DFT results

crystal, symmetry, theory, remark, result
tetragonal Rb2H2S, I4/mmm, DFT (r2SCAN), doubtful, hole mass (harmonic mean over directions) 2.527 m_e
cubic MgZrCuAg, F-43m, SevenNet-0 (machine-learned potential), -, shear modulus (Hill average) 24.22 GPa; Young's modulus (Hill average) 66.63 GPa; elastic constant C11 107.1 GPa; elastic constant C12 80.24 GPa; elastic constant C44 35.94 GPa; Poisson's ratio (Hill average) 0.376
monoclinic Nb4Cu, C2/m, DFT-PBEsol, -, bulk modulus 172 GPa
tetragonal AgCu2SbO4, I-42m, DFT (r2SCAN), doubtful: it relaxed to a cell whose proportions differ from the given one's by over 8%, energy of formation -0.67 eV/atom